[HSE06 hybrid DFT] La3Rh2Pt7 intermetallic (C2/m, No. 12): electronic DOS in a window of about ±0.4 eV centered on the Fermi energy = 0.521 states/eV per atom
[r2SCAN meta-GGA] MnFe4Co2 intermetallic (Fmm2, No. 42): electronic DOS in a window of about ±0.4 eV centered on the Fermi energy = 0.673 states/eV per atom, degree of spin polarisation around EF = 2.43 %, maximum site-projected spin moment = 2.864 Bohr magnetons
[r2SCAN meta-GGA] NbV2Sn2S10 (P-3m1), Bi substituting for Sn, 1 in 6: electronic DOS in a window of about ±0.4 eV centered on the Fermi energy = 0.448 states/eV per atom, degree of spin polarisation around EF = 61.23 %, maximum site-projected spin moment = 1.339 Bohr magnetons
[r2SCAN meta-GGA] Pt2CuAl intermetallic (P4/mmm, No. 123), substitutional Li impurity at the Cu site (Li_Cu), 1 out of 8: electronic DOS in a window of about ±0.4 eV centered on the Fermi energy = 0.218 states/eV per atom
[r2SCAN meta-GGA] Pt3Cu5 (Cmmm), Cd substituting for Cu (site 1 of 3), 1 in 20: electronic DOS in a window of about ±0.4 eV centered on the Fermi energy = 0.603 states/eV per atom
[r2SCAN meta-GGA] FePd2Ni5 (I4/mmm), neutral Ni vacancy (next to 4 Fe and 8 Ni), 32-atom cell: electronic DOS in a window of about ±0.4 eV centered on the Fermi energy = 0.811 states/eV per atom, degree of spin polarisation around EF = -58.00 %, total spin magnetic moment of the cell = 27.41 Bohr magnetons, maximum site-projected spin moment = 3.196 Bohr magnetons
[DFT (PBEsol)] hcp ruthenium metal (P63/mmc, No. 194), substitutional Ag impurity (Ag_Ru), Ag doping level: 2.78%: electronic DOS in a window of about ±0.4 eV centered on the Fermi energy = 0.786 states/eV per atom
[HSE06 hybrid DFT] TiNb2Mo4Al (R-3m): electronic DOS in a window of about ±0.4 eV centered on the Fermi energy = 0.759 states/eV per atom
[SCAN+rVV10] calcium cobalt silicide (Ca3Co4Si4) (I-42m, No. 121), substitutional Sb impurity at the Si site (Sb_Si), 1 out of 12: electronic DOS in a window of about ±0.4 eV centered on the Fermi energy = 0.516 states/eV per atom
[HSE06 hybrid DFT] barium platinum indium oxide (Ba2PtInO6) (Fm-3m, No. 225): electronic DOS in a window of about ±0.4 eV centered on the Fermi energy = 0.528 states/eV per atom
[v2-sregTM] titanium vanadium indium carbide (TiVInC) (P-3m1, No. 164), neutral vanadium monovacancy (v_V), periodic cell with 32 atoms: electronic DOS in a window of about ±0.4 eV centered on the Fermi energy = 0.459 states/eV per atom, degree of spin polarisation around EF = 1.30 %, total spin magnetic moment of the cell = 1.295 Bohr magnetons, maximum site-projected spin moment = 0.478 Bohr magnetons
[r²SCAN+SOC] Zr2AuGe2 (P4/mbm), Ti substituting for Zr, 1 in 12: electronic DOS in a window of about ±0.4 eV centered on the Fermi energy = 0.415 states/eV per atom